First-principles data

[rSCAN] In2Ga3AlAsP5 (space group P1, No. 1) (remark: doubtful: it includes the strain energy of another functional's geometry): ΔE_mix vs. C2 In2Ga3AlAs6 and C2 In2Ga3AlP6 = 3.598 meV per atom